Computed values

Within PBEsol on r²SCAN+rVV10 geometries, TiO2 (rutile) ((110) film strained 25% of the way to the lattice of MoO2, space group Imma, the ideal rutile cell's axes a ≤ b) (remark: not checked against measurements) is found to have a mean Born effective charge of Ti along a of 6.05 e, a mean Born effective charge of Ti along b of 6.05 e, a mean Born effective charge of Ti along c of 7.62 e, a mean Born effective charge of O along a of -3.02 e, a mean Born effective charge of O along b of -3.02 e and a mean Born effective charge of O along c of -3.81 e. Within RPBE//rev-vdW-DF2, splitting of CHCCHCHC* into co-products CCHCHC* and CH* on the (110) face of tungsten (remark: not checked against measurements) is found to have a reaction energy (each species adsorbed separately) of -0.42 eV. Within DD-PBE0 on HSE06 geometries, a substitutional Sb impurity at the Al site in corundum (Al2O3) (charge +1, spin 1/2, about C3 symmetry, nucleus: O with 3 Al at 1.89 to 2.03 Å and 1 Sb at 2.11 Å, 2.11 Å from the atom with the most spin, mean of 3 alike) (remark: this charge is never the stable one) is found to have an isotropic ¹⁷O hyperfine coupling a of -28.9 MHz, an axial ¹⁷O hyperfine coupling b (A∥ = a + 2b) of -7.74 MHz, a quadrupole coupling eQVzz/h of ¹⁷O of 2.74 MHz and a net spin on the atom (in its Voronoi cell) of 0.043 electrons. Within ωB97M-V//ωB97X-D3(BJ), the gas-phase pre-insertion complex of NbI5 and SiCl2 leading to Nb(SiCl2I)I4 (singlet spin state) (remark: not checked against measurements) is found to have an enthalpy at 298 K relative to the separated reactants of -45.5 kJ/mol. HfCl4 adsorbed on a full inhibitor layer of N,N-dimethylaniline (bound by PhNMe2 → C8H10N* + ½ H2; 1.9 per nm²) on clean ruthenium (0001) surface (A = 1.57 nm² per cell) was studied in optB88-vdW//r²SCAN+rVV10 (remark: not checked against measurements), where its molecular adsorption energy (negative if bound) equals -0.69 eV. Within r2SCAN, ZnO (P63mc) with F on 2.78% of the O sites (1.2×10²¹ cm⁻³) (periodic array of neutral dopants, at the undoped r2SCAN lattice) (remark: the same calculation in HSE06 missed its lab check) is found to have a change from spin-orbit coupling in the optical effective mass (undoped host with as many electrons in rigid bands) of 0.0 %. the H-transfer step from adsorbed BHCl to the Rh(211) surface, BHCl* → BCl* + H* was studied in r²SCAN+rVV10//rev-vdW-DF2 (remark: not checked against measurements; the slab's lower magnetic state isn't used), where its reaction energy (each species adsorbed separately) equals -0.47 eV. Within PBEsol on r²SCAN geometries, interstitial Cu in amorphous In2O3 (charge state +1, EF at midgap, averaged over the lowest-energy site of each cell) (remark: not checked against measurements; a learned potential made the glass; charge or spin leaves the guest in some cells; this method may prefer other sites) is found to have a solution energy (against bulk Cu) of -1.34 eV and a solution energy (against a free Cu atom) of -5.41 eV. Within scalar-relativistic CCSD(T), an isolated pair of neutral Rh and Hf atoms (lowest electronic state found, relative to the separate atoms) (remark: not checked against measurements; lacks spin-orbit coupling, which matters here) is found to have an interaction energy (1.1 Å apart) of 126.9 eV, an interaction energy (1.3 Å apart) of 43.31 eV, an interaction energy (1.4 Å apart) of 23.52 eV, an interaction energy (1.5 Å apart) of 11.32 eV, an interaction energy (1.6 Å apart) of 3.893 eV and an interaction energy (1.8 Å apart) of -3.262 eV. the P_Co defect 3.8 Å beneath the Co/Si-terminated (110) surface of CoSi2 was studied in rev-vdW-DF2, where its height of P above the clean surface's top atoms equals -3.72 Å, its displacement of P from the lattice site equals 0.08 Å, its distance from P to the nearest Si equals 2.46 Å, its Bader charge of P equals -1.39 e and its largest displacement of a host atom equals 0.29 Å. a two-atom system of uncharged Be and Ta in free space (most stable electronic state found, E = 0 for the dissociated atoms) was studied in scalar-relativistic Hartree-Fock (remark: not checked against measurements), where its interaction energy (0.15 Å apart) equals 8660.8 eV, its interaction energy (0.2 Å apart) equals 4773.4 eV, its interaction energy (0.25 Å apart) equals 2891.5 eV, its interaction energy (0.3 Å apart) equals 1884.5 eV, its interaction energy (0.35 Å apart) equals 1286.0 eV and its interaction energy (0.4 Å apart) equals 900.9 eV. the H-transfer step from adsorbed C2H5 to the Mo(321) surface, C2H5* → CH3CH* + H* was studied in rev-vdW-DF2 (remark: this method missed its lab check), where its activation barrier from the adsorbed reactant equals 0.79 eV. interstitial hydrogen in amorphous indium gallium oxide (In:Ga = 3:1) (structure 5, 180 atoms per cell) was studied in r²SCAN + transition-state theory (remark: a learned potential made the glass; the activation energy is too high, to judge by measurements), where its activation energy of the defect's diffusivity (charge +1, 100 to 400 °C) equals 1.62 eV and its log10 of the diffusivity's Arrhenius prefactor in cm²/s (charge +1, 100 to 400 °C) equals -1.0. Within r²SCAN+rVV10, a RhAl(110)/Pca2_1-Hf0.5Zr0.5O2(001)/RhAl(110) heterostructure under short-circuit boundary conditions (8 cation planes thick, ordered alloy, CsCl-type RhAl strained to fit the film, abrupt single-domain model, polarization counted from cubic fluorite, at the interface that the polarization points toward) (remark: not checked against measurements) is found to have an areal density of contacts from the film's Zr to the electrode's Rh of 7.6 per nm², a shortest length of contacts from the film's Zr to the electrode's Rh of 2.74 Å, a mean length of contacts from the film's Zr to the electrode's Rh of 3.15 Å, an areal density of contacts from the film's Hf to the electrode's Rh of 5.0 per nm², a shortest length of contacts from the film's Hf to the electrode's Rh of 2.84 Å and a mean length of contacts from the film's Hf to the electrode's Rh of 2.98 Å. gaseous Zr2(C8H13O3)2(OiPr)6 (C8H13O3 has SMILES CC([O-])=CC(=O)OC(C)(C)C) (from the crystal with space group P-1, 2 formula units per primitive cell) was studied in rev-vdW-DF2, where its dipole moment equals 0.00 D, its lowest harmonic wavenumber equals 10 cm-1, its mean Zr-O bond length equals 2.108 Å and its mean bridged Zr-Zr distance equals 3.498 Å. gaseous AlF(NH2)2 (name: diamidofluoroaluminium) was studied in ωB97M-V//ωB97X-D3(BJ), where its change in the cation's energy on relaxing from the neutral's geometry equals -0.24 eV. The Ge–Zn complex (Ge_Si–Zn_Si) in Si (charge 0, spin 1, about Cs symmetry, nucleus: Zn with 3 Si at 2.33 to 2.44 Å and 1 Ge at 2.50 Å, part of the defect, 2.5 Å from the atom with the most spin) was studied in HSE06 (remark: the ground state is unsure; the isotropic part lacks core polarization), where its principal ⁶⁷Zn hyperfine value (smallest in size) equals -12.3 MHz, its principal ⁶⁷Zn hyperfine value (middle in size) equals -13.2 MHz and its principal ⁶⁷Zn hyperfine value (largest in size) equals -28.0 MHz. the gas-phase reaction Hf(CH3O)(MeCp)2(CH3) + cyclo[NHSiH2NHSiH2] → Hf(NHSiH2NHSiH2OCH3)(MeCp)2(CH3) (second reactant: a molecular model of a silazane ring of two Si; surface modeled: silicon nitride) was studied in PW6B95-D3(BJ)//ωB97X-D3(BJ) (remark: not checked against measurements; a structure keeps a stray imaginary mode), where its transition-state enthalpy at 298 K (relative to the separated reactants, singlet path, step 1 of 2) equals -15.6 kJ/mol. An O atom (bonded to 1 In and 3 Zn; 2.83 Å from the defect) at interstitial H (charge +1; as a hydroxyl; nearest metals Zn at 2.4 Å, Zn at 2.4 Å, Zn at 2.4 Å, Zn at 2.5 Å and Zn at 2.5 Å) in amorphous oxide of In and Zn in the atomic ratio 1:5 was studied in HSE06 on r²SCAN geometries (remark: such values missed their lab check; a learned potential made the glass; the sign means little, as η is near 1), where its quadrupole coupling C_Q of ¹⁷O equals 2.33 MHz. Within PBEsol ΔSCF on r²SCAN+rVV10 geometries, an Os atom (bonded to 4 O) of gaseous osmium tetroxide (OsO4) (isolated molecule) (remark: its lab check passed, but lacked some of these elements; functionals disagree widely; less sure for a transition metal in a compound) is found to have a core-level Os 4f7/2 binding-energy shift (relative to Os bonded to 10 C in gaseous OsCp2) of 8.47 eV. A Pt atom (bonded to 12 Pt at 2.73 to 2.85 Å; 4.5 Å into the electrode from the electrode's outer plane) in a stack of Pt(111)/amorphous SiO2/Pt(111) stack was studied in LAK ΔSCF on r²SCAN geometries (remark: atoms' shifts narrowly missed their lab check; one small model of the interface; the stack has a lower, rebuilt form), where its core-level Pt 4f binding-energy shift (relative to the mean line inside the electrode) equals 0.01 eV. Within r2SCAN, interstitial Cu in amorphous Sc2O3 (q = +1 e, averaged over the simulation cells) (remark: a learned potential made the glass) is found to have a Bader charge of Cu (at the start of migration) of 0.60 e, a net spin moment (at the start of migration) of 0 μB, a distance from Cu to its nearest atom (at the start of migration) of 1.81 Å and a strain energy of the glass (at the start of migration) of 0.81 eV. Within HSE06 on r²SCAN geometries, a Ga atom (bonded to 5 O; 2.27 Å from the defect) at interstitial H (charge -1; as a hydroxyl; nearest metals Ga at 2.3 Å, Ga at 2.4 Å, In at 2.6 Å, Ga at 2.8 Å and Ga at 3.0 Å) in amorphous oxide of In and Ga in the atomic ratio 1:5 (remark: such values missed their lab check; a learned potential made the glass; metals trap two of the electrons, and in HSE06 such forms are almost never as stable as charge +1) is found to have a quadrupole coupling C_Q of ⁷¹Ga of -31.6 MHz. Within LC-ωPBE-D3(BJ)/SMD//B3LYP-D4, H3O⁺-mediated Si–O bond hydrolysis in Si(OSiH3)2(OCH3)–OSiH3 (SiO2 cluster model) in aqueous solution (microsolvated by 3 extra waters, 1 mol/L etchant, associative route, not the most favorable path found) (remark: this method missed its lab check; probably too high, as the hydronium must stay beside the bond) is found to have a Gibbs energy barrier at 25 °C (largest rise from the reactants or any minimum reached first) of 97.7 kJ/mol. Within HSE06 on r²SCAN+rVV10 geometries, Hf0.5Zr0.5O2 with the monoclinic P21/c structure, N incorporated on 3.12% of anion sites, O-site vacancies (1.56%) providing charge compensation (in-plane cell vectors of the polar phase's (001) plane scaled by +2% biaxial strain, own orientation of lowest energy, one special quasi-random Hf16Zr16O61N2 cell) (remark: not checked against measurements) is found to have a calculated band gap (counting any defect levels) of 4.92 eV. A Zn atom (neighbours O at 1.87, 1.97, 1.99 and 2.00 Å; nearest metal Zn at 3.08 Å; 2.41 Å from the defect) at interstitial H (charge +1; as a hydroxyl; nearest metals Zn at 2.4 Å, In at 2.4 Å, Zn at 2.5 Å, Zn at 2.7 Å and Zn at 2.7 Å) in amorphous In-Ga-Zn-O (In:Ga:Zn = 1:3:2) was studied in LAK on r²SCAN geometries (remark: such values missed their lab check; a learned potential made the glass), where its quadrupole coupling C_Q of ⁶⁷Zn equals 32.8 MHz and its field-gradient asymmetry η equals 0.38. Within CCSD(T)//ωB97X-D3(BJ), the gas-phase dissociation NEtMe → MeN=CH2 + CH3 (parent molecule: ethylmethylaminyl radical) (remark: not checked against measurements) is found to have a bond dissociation energy at 0 K of 0.94 eV. Within PBEsol on HSE06 geometries, the Ti–vacancy complex (Ti_Si–V_C) in 4H-SiC (No. 186) (4H polytype, charge +1, spin 1/2, on the hexagonal site of C and the quasi-cubic site of Si, about Cs symmetry, nucleus: Si with 3 C at 1.85 to 1.88 Å, 3.0 Å from the atom with the most spin, mean of 2 alike) is found to have a net spin on the atom (in its Voronoi cell) of 0.064 electrons. The F–H complex (F_O–H_i) in sinoite (Si2N2O) (charge state -2, C1 symmetry) was studied in HSE06 at r²SCAN's lattice (remark: the structure may be metastable in r2SCAN), where its bond length H-Si (at the defect) equals 1.560 Å and its bond length F-Si (at the defect) equals 1.738 Å. Within rev-vdW-DF2 on r²SCAN+rVV10 geometries, the reaction Si-O + HF → Si-F + H-O of one molecule with one Si-O bond in hydrogen-free a-SiOC containing 9 at.% carbon (Si42C10O64 cell) (for one representative 1.6 Å Si–O bond, attacked Si coordinated by 3 O and 1 C, leaving O by 2 Si, Si–O–Si angle 131°) (remark: barely checked against measurements; the glass is a bond-switching model; probably about 0.2 eV too low, to judge by coupled cluster on molecules; the attacked bond doesn't fully break; a higher saddle may lie on the way) is found to have a transition-state energy (relative to the free gas and the empty glass) of 1.06 eV and an activation barrier (from the molecule's lowest state beside the bond) of 1.43 eV. NbIrSi (No. 62) (structure optimized with r2SCAN, axes chosen so that c > a > b) was studied in r2SCAN, where its ballistic conductance per area (across the (111) plane) equals 0.171 ×10¹⁵ S/m². Within transition-state theory with Eckart tunneling on ωB97M-V//ωB97X-D3(BJ), the gas-phase protolysis MoO2Cl2 + (CH3)2NNH2 → MoO2(CH3N(CH3)NH)Cl + HCl (remark: this method missed its lab check on rates) is found to have a log10 of the rate constant in cm³ molecule⁻¹ s⁻¹ (100 °C, high-pressure limit) of -17.6, a log10 of the rate constant in cm³ molecule⁻¹ s⁻¹ (200 °C, high-pressure limit) of -17.2, a log10 of the rate constant in cm³ molecule⁻¹ s⁻¹ (300 °C, high-pressure limit) of -16.9 and a log10 of the rate constant in cm³ molecule⁻¹ s⁻¹ (400 °C, high-pressure limit) of -16.6.